First-principles data

According to HSE06, Bi substituting for Te in Cd3Se2Te (space group P3m1) (1 in 4) (remark: doubtful) has a net μ_spin per cell of 0.015 μB and a maximum spin magnetic moment on a single atom of 0.005 μB.
At the PBE level, a phosphorus atom occupying an oxygen lattice site (3-fold site) in polar orthorhombic hafnium dioxide (space group Pca2₁) (1 in 16) shows a net μ_spin per cell of 1 μB and a maximum spin magnetic moment on a single atom of 0.359 μB.
According to r2SCAN, Re substituting for Cr in Rb3Cr2Cl9 (space group P63/mmc) (1 in 4) has a net μ_spin per cell of 11 μB and a maximum spin magnetic moment on a single atom of 2.650 μB.
At the r2SCAN+D3(BJ) level, a copper atom occupying a mercury lattice site in montroydite (mercury oxide) (1 in 16) shows a net μ_spin per cell of 1 μB and a maximum spin magnetic moment on a single atom of 0.614 μB.